Within r²SCAN+rVV10//rev-vdW-DF2, atomic H adsorbed on Ru/Si-terminated CsCl-type RuSi(110) precovered with 10.3 H per nm² (0.97 nm² cell) (remark: the same calculation in rev-vdW-DF2 missed its lab check on clean surfaces; an adsorbed state may be short-lived) is found to have a formation energy with H$_{2}$(g) as the reference state of -0.18 eV and a change in adsorption energy relative to the clean surface (positive = weaker binding) of 0.10 eV.
Within r2SCAN, GeO$_{2}$/Ge(111) interface with a nearby oxygen vacancy (3.0 Å inside amorphous GeO$_{2}$ from interface 1, site with 2 bonds to Ge, E$_{F}$ set at E$_{V}$ of Ge, exchange with O$_{2}$ molecules) (remark: one site in one model; not checked against measurements) is found to have a formation energy, charge state +1 of 5.04 eV and a formation energy, charge state 0 of 3.11 eV.
Cp adsorbed on Si/Ti-terminated Ti5Si3(0001) was studied in RPBE//rev-vdW-DF2 (remark: the same calculation in rev-vdW-DF2 missed its lab check; the program warned about an electronic state), where its formation energy ΔE$_{f}$ with respect to gaseous CH$_{4}$ and H$_{2}$ equals 5.51 eV.
a substitutional fluorine impurity (F_O) in an amorphous oxide of Ga and Zn in the atomic ratio 5:1 (averaged over sites, Fermi level at E$_{C}$, chemical potentials from ½F$_{2}$ and ½O$_{2}$) was studied in HISS (remark: a learned potential made the glass; not checked against measurements), where its formation energy of the defect in the +1 charge state equals 0.53 eV and its formation energy of the defect in the -1 charge state equals 0.04 eV.
CH3O adsorbed on Rh(111) precovered with 1.9 (MeCp) per nm² (1.57 nm² cell) was studied in rev-vdW-DF2 (remark: this method missed its lab check on clean surfaces), where its formation energy relative to CH$_{4}$(g), H$_{2}$O(g) and H$_{2}$(g) equals 1.00 eV.
Within rev-vdW-DF2, Al(CH$_{3}$O)Cl adsorbed on the ZrAl$_{3}$(110) surface, D0₂₃ structure, Al-terminated (remark: this method missed its lab check) is found to have an E$_{form}$ (ref. Al(s), CH$_{4}$(g), H$_{2}$O(g), HCl(g), H$_{2}$(g)) of -2.48 eV.
Si on Al's site near the interface of Al2O3 on Si(001) (3.6 Å into the amorphous Al2O3 from interface 2, the lower (001) face of Si against Al2O3, at a site bonded to 4 O, Fermi level at the VBM of Si, against Si and fcc Al) was studied in HISS (remark: one site in one model; includes a wider rearrangement of the stack; a hybrid's energy for a metal is a doubtful reference; not checked against measurements), where its formation energy, charge state +1 equals -0.75 eV.
a Si vacancy near the interface of SiO2 on 4H-SiC(1-100) (1.9 Å into the 4H-SiC from interface 1, at a site bonded to 4 C, Fermi level at the VBM of 4H-SiC, against Si) was studied in r2SCAN (remark: one site in one model; the defect moves or rebonds away from this site; its rebonding leaves an atom further out short of a bond; not checked against measurements), where its formation energy, charge state +2 equals 4.53 eV and its formation energy, charge state +1 equals 5.21 eV.
F_i defect in amorphous In-Ga-Zn oxide, cation ratio In:Ga:Zn = 4:2:3 (site where it relaxes to a fluoride ion in the -1 charge state, d(F–Zn) = 2.05 Å, d(F–In) = 2.19, 2.31 Å, E$_{F}$ = E$_{C}$, μ_F = ½E(F$_{2}$)) was studied in HISS (remark: a learned potential made the glass; not checked against measurements; one site in one model; includes a lasting rearrangement of the glass), where its formation energy of the defect in the -1 charge state equals -4.56 eV.
Within r2SCAN, a substitutional nitrogen impurity (N_O) in an amorphous oxide of Ga and Zn in the atomic ratio 1:1 (in place of an O atom that had three Ga neighbors at 1.85, 1.86 and 1.87 Å, Fermi level at the bottom of the conduction band, with 1/2 N$_{2}$ and 1/2 O$_{2}$ as references) (remark: a learned potential made the glass; not checked against measurements, and a related check on crystals missed; a single hole may be bound too weakly; one site in one model) is found to have a formation energy of the defect in the 0 charge state of 4.69 eV.
Within r2SCAN, lanthanum substituting for silicon near the interface of amorphous La$_{2}$O$_{3}$ on amorphous SiO$_{2}$ (2.7 Å into the amorphous SiO2 from interface 1, at a site bonded to 4 O, Fermi level at the VBM of amorphous La2O3, against double hcp La and Si) (remark: one site in one model; includes a wider rearrangement of the stack; not converged with the cell's size; not checked against measurements) is found to have a formation energy, charge state -1 of 1.12 eV.
Within RPBE//rev-vdW-DF2, SiF2N(CH3)2 adsorbed on Si-terminated ZrSi2(021) (axes c < a < b) (remark: the same calculation in rev-vdW-DF2 missed its lab check) is found to have a formation energy with gas-phase CH$_{4}$, NH$_{3}$, SiH$_{4}$, HF and H$_{2}$ molecules as reference of -0.64 eV.
Within r²SCAN+rVV10//rev-vdW-DF2, CH$_{3}$CHOH/Ir(111) (methylcyclopentadienyl precoverage 1.9 nm⁻²) (periodic surface cell of 1.61 square nanometres) (remark: the same calculation in rev-vdW-DF2 missed its lab check on clean surfaces) is found to have a formation energy relative to CH$_{4}$(g), H$_{2}$O(g) and H$_{2}$(g) of 1.31 eV.
NiCl adsorbed on Ni-terminated δ-Ni2Si(100) (axes b < a < c) precovered with 5.7 I per nm² (1.05 nm² cell) was studied in RPBE//rev-vdW-DF2 (remark: the same calculation in rev-vdW-DF2 missed its lab check on clean surfaces), where its energy of formation from Ni(s), HCl(g) and H$_{2}$(g) equals -0.71 eV and its change in adsorption energy relative to the clean surface (positive = weaker binding) equals 0.31 eV.
Within RPBE//rev-vdW-DF2, SiHI$_{2}$* on Co–Si-terminated CoSi(100) with 1.9 preadsorbed Cp groups per nm² (periodic surface cell of 1.56 square nanometres) (remark: the same calculation in rev-vdW-DF2 missed its lab check on clean surfaces) is found to have a formation energy relative to HI(g), SiH$_{4}$(g) and H$_{2}$(g) of -2.14 eV.
Within r²SCAN+rVV10//rev-vdW-DF2, CH$_{2}$CH$_{2}$OH on O-precovered Mo(110) (10.7 O/nm²) (periodic surface cell of 1.12 square nanometres) (remark: the same calculation in rev-vdW-DF2 missed its lab check on clean surfaces; the layer rearranges into a lower form than its reference; the layer has a lower arrangement that the search missed) is found to have a formation energy relative to CH$_{4}$(g), H$_{2}$O(g) and H$_{2}$(g) of 0.98 eV and a change in adsorption energy relative to the clean surface (positive = weaker binding) of 0.07 eV.